tetragonal Rh5VMg2B2 in P4/mbm | DFT (r2SCAN) (remark: the magnetic order is undecided) | magnetic moment: 0.00 Bohr magnetons per atom
monoclinic lithium scandium bromide in C2 | hybrid DFT (HSE06) | magnetic moment: 0.00 Bohr magnetons per atom
hexagonal PbTi4C3 in P6_3/mmc | DFT (r2SCAN) | magnetic moment: 0.00 Bohr magnetons per atom
monoclinic NiY2 in C2/m | DFT (r2SCAN) (remark: the magnetic order is undecided) | magnetic moment: 0.18 Bohr magnetons per atom
cubic polonium dioxide in Fm-3m | PBE0 | magnetic moment: 0.00 Bohr magnetons per atom
monoclinic LuSbS3 in P2_1/m | r2SCAN+D4 | magnetic moment: 0.00 Bohr magnetons per atom
Mn8Rh in I4/mmm | DFT (r2SCAN) | magnetic moment: 0.00 Bohr magnetons per atom
rhombohedral Mo3Te4 in R-3 | DFT (r2SCAN) | magnetic moment: 0.00 Bohr magnetons per atom
tetragonal SnAg6Mg in P4/mmm | DFT (r2SCAN) | magnetic moment: 0.00 Bohr magnetons per atom
rhombohedral W4Nb in R-3m | DFT (r2SCAN) | magnetic moment: 0.00 Bohr magnetons per atom
orthorhombic La2Ba2O5 in Cmce | hybrid DFT (HSE06) | magnetic moment: 0.00 Bohr magnetons per atom
AgCr(SO4)2 in C2/m | r2SCAN+U | magnetic moment: 0.00 Bohr magnetons per atom
UWO5 in Pcca | DFT (r2SCAN) | magnetic moment: 0.00 Bohr magnetons per atom
orthorhombic BiRhCa in Pnma | r2SCAN+rVV10 | magnetic moment: 0.00 Bohr magnetons per atom
GdCrTeO6 in P-31c | r2SCAN+U | magnetic moment: 0.00 Bohr magnetons per atom
tetragonal gallium(III) selenide in I4_1md | r2SCANh | magnetic moment: 0.00 Bohr magnetons per atom